With DFT (r2SCAN), we obtain for a Si dangling bond (backed by three Si, a model of the Pb1 centre) with B in place of the Si near the interface of SiO2 layer on Si(001) (0.7 angstroms inside the silicon from interface 2) (remark: one site in one model; not checked against measurements) a passivation reaction energy (negative if exothermic) exchanging atoms with α-rhombohedral B and Si (Fermi level at mid-gap of Si) of 0.50 eV.